First-principles data

| Formula | Space group | Method | Result |
|---|---|---|---|
| tetragonal zirconium gallium telluride Zr2Ga5Te2 | I4/mmm, tetragonal | r2SCAN+rVV10 | enthalpy of formation -0.6 eV per atom |
| orthorhombic CaFe2Pt intermetallic | Cmcm, orthorhombic | DFT (r2SCAN) | average volume per atom 18 Å³/atom |
| monoclinic calcium cadmium oxide Ca9CdO10 | C2/m, monoclinic | DFT (r2SCAN) | bulk modulus 119 GPa |
| rhombohedral potassium scandium selenide KScSe2 | R-3m, rhombohedral | the study of doping limits (r2SCAN, against HSE06's band edges) | E_F − E_V at the p-type doping limit -0.51 eV; n-type pinning energy below the CBM -0.82 eV; larger of the doping-limit offsets E_C − E_lim(n) and E_lim(p) − E_V -0.51 eV |
| triclinic Sn4V16O47Se | P1, triclinic | DFT (r2SCAN) | crystallographic density D_x 3.46 g/cm3; energy relative to the most stable decomposition products 56 meV atom⁻¹; energy of cohesion 5.56 eV per atom |
| orthorhombic YAsTe | Pnma, orthorhombic | r2SCAN+rVV10 | average volume per atom 25 Å³/atom |
| LiAlGe2N4 | Pc | DFT (r2SCAN) | crystallographic density D_x 4.54 g/cm3; energy relative to the most stable decomposition products -13 meV atom⁻¹; energy of cohesion 4.77 eV per atom |
| orthorhombic magnesium hafnium tantalum oxide Mg3HfTa6O20 | Cmm2, orthorhombic | hybrid DFT (HSE06) | magnetic moment 0.0 Bohr magnetons per atom |